First-principles data

[rev-vdW-DF2] Hf(HCl)CpNCl adsorbed on Hf/N-terminated HfN(100) (remark: this method missed its lab check; some starts fell apart, so it may be short-lived): formation energy (against Hf(s), CH4(g), HCl(g), NH3(g) and H2(g)) = 0.95 eV
[HSE06] O vacancy near the interface of amorphous Al2O3 on cubic bixbyite In2O3(001), 4.0 Å into the amorphous Al2O3 from interface 1, at a site bonded to 3 Al, Fermi level at the VBM of bixbyite In2O3, against O2 molecules (remark: one site in one model; not checked against measurements): formation energy (charge +1) = 2.69 eV, formation energy (charge 0) = 5.74 eV
[r2SCAN+rVV10//rev-vdW-DF2] Ni(cyclo[CCHCHCHCH])(NO) adsorbed on Ni/Si-terminated NiSi(010) (axes b < a < c) (remark: the same calculation in rev-vdW-DF2 missed its lab check; an adsorbate's ring lies on the surface, and has nearly left its metal): formation energy (against Ni(s), CH4(g), NH3(g), H2O(g) and H2(g)) = 7.38 eV
[HISS] interstitial O near the a-HfO2/a-InGa3Zn2O8 interface, interface 2, 3.4 Å into a-HfO2, charge +2: bonded to 2 Hf + 1 O, charge -2: bonded to 3 Hf, E_F at VBM of a-InGa3Zn2O8, against gas-phase O2 molecules (remark: one site in one model; not checked against measurements): formation energy (charge 0) = 0.98 eV
[rev-vdW-DF2] CH3CH2CH adsorbed on Al-terminated Ni2Al3(10-11) (remark: this method missed its lab check): formation energy (against CH4(g) and H2(g)) = 1.44 eV
[r2SCAN+rVV10//rev-vdW-DF2] Ti(N(CH3)2)2Cl adsorbed on Si/Ti-terminated Ti5Si3(0001) (remark: the same calculation in rev-vdW-DF2 missed its lab check; run without spin, with rev-vdW-DF2's change with spin added; the program warned about an electronic state): formation energy (against Ti(s), CH4(g), NH3(g), HCl(g) and H2(g)) = -1.77 eV
[HISS] an Al vacancy near the interface of pseudomorphic Al0.5Ga0.5N on GaN(0001), 6.0 Å into the Al0.5Ga0.5N from interface 2, the N face, (000-1), of GaN against Al0.5Ga0.5N, at a site bonded to 4 N, Fermi level at the VBM of GaN, against fcc Al (remark: one site in one model; the defect moves or rebonds away from this site; not converged with the cell's size; a hybrid's energy for a metal is a doubtful reference; not checked against measurements): formation energy (charge +4) = 7.00 eV, formation energy (charge +3) = 7.27 eV
[optB88-vdW//rev-vdW-DF2] H* on Ru(0001) in the presence of 2.5 adsorbed MeCp per nm², supercell area of 1.59 nm² (remark: the same calculation in rev-vdW-DF2 missed its lab check on clean surfaces): formation energy (against H2(g)) = -0.53 eV
[RPBE//rev-vdW-DF2] CHOH adsorbed on the MeCp-precovered Ir(211) surface (1.6 MeCp/nm²), supercell area of 1.82 nm² (remark: the same calculation in rev-vdW-DF2 missed its lab check on clean surfaces): formation energy (against CH4(g), H2O(g) and H2(g)) = 1.13 eV
[r2SCAN] interstitial Cu near the interface of amorphous Al2O3 on amorphous InGaZnO4, 1.2 Å into the amorphous InGaZnO4 from interface 1, bonded to 4 O at charge +3, bonded to 3 O at charge +1, Fermi level at the VBM of amorphous InGaZnO4, against fcc Cu (remark: one site in one model; not checked against measurements): formation energy (charge +2) = -2.08 eV, formation energy (charge +1) = -0.97 eV
[r2SCAN] N vacancy near the interface of Si3N4 on the polar faces of Al0.25Ga0.75N, 5.9 Å into the Al0.25Ga0.75N from interface 2, the N face, (000-1), of Al0.25Ga0.75N against Si3N4, at a site bonded to 2 Al + 2 Ga, Fermi level at the VBM of Al0.25Ga0.75N, against N2 molecules (remark: one site in one model; not checked against measurements): formation energy (charge +1) = 2.42 eV, formation energy (charge 0) = 5.15 eV, formation energy (charge -1) = 8.21 eV
[HSE06] interstitial H near the interface of SiO2 on the polar faces of 4H-SiC (model 3), 1.2 Å into the amorphous SiO2 from interface 1, the Si face, (0001), of 4H-SiC against SiO2, bonded to 1 C at charge +1, bonded to 1 Si at charge -1, Fermi level at the VBM of 4H-SiC, against H2 molecules (remark: one site in one model; not checked against measurements): formation energy (charge +1) = -1.84 eV, formation energy (charge 0) = -0.08 eV, formation energy (charge -1) = 2.64 eV
[HISS] near-interface oxygen vacancy in the Al2O3/In-terminated InP(001) stack, 5.8 Å into the amorphous Al2O3 from interface 2, the lower cation-terminated (001) face of InP against Al2O3, at a site bonded to 3 Al, Fermi level at the VBM of InP, against O2 molecules (remark: one site in one model; a nearby site is lower; a lower state of another sort isn't counted; not converged with the cell's size; a lower structure may be missing; not checked against measurements): formation energy (charge +2) = 4.00 eV
[r2SCAN] interstitial Ga near the a-Al2O3/a-InGaZn4O7 interface, 0.2 Å into the amorphous Al2O3 from interface 1, bonded to 4 O at charge +3, bonded to 3 O + 2 Zn at charge +1, Fermi level at the VBM of amorphous InGaZn4O7, against α-Ga (remark: one site in one model; not checked against measurements): formation energy (charge +2) = -2.00 eV, formation energy (charge +1) = -0.81 eV
[HSE06] interstitial Ga near the interface of amorphous SiO2 on amorphous InGaZnO4 (model 2), 2.3 Å into the amorphous SiO2 from interface 2, bonded to 4 O at charge +3, bonded to 1 O at charge +1, Fermi level at the VBM of amorphous InGaZnO4, against α-Ga (remark: one site in one model; a hybrid's energy for a metal is a doubtful reference; not checked against measurements): formation energy (charge +1) = -2.18 eV
[rev-vdW-DF2] adsorbed Mo(CH2CHCH2)3(CH2CHCH) on Mo(110) with preadsorbed O at 9.1 atoms/nm², supercell area of 1.75 nm² (remark: this method missed its lab check on clean surfaces): formation energy (against Mo(s), CH4(g) and H2(g)) = 10.57 eV, change in adsorption energy from the clean surface (positive if weaker) = 3.27 eV